Ca2Pt3O8 [R-3m], gap: HSE06, wavelength: 589, thickness: 500; r²SCAN with spin-orbit coupling, by independent particles and with the shift to HSE06's gap, at long wavelengths; n(0) (IPA, with SOC) 2.21; static birefringence Δn (IPA, with SOC) 0.213
Ag₃CuIr₄S₈O₃₂ [C2/m, monoclinic], gap: HSE06, wavelength: 589, thickness: 500; r²SCAN with spin-orbit coupling, by independent particles and with the shift to HSE06's gap, at long wavelengths; n(0) (IPA, with SOC) 1.87; static birefringence Δn (IPA, with SOC) 0.087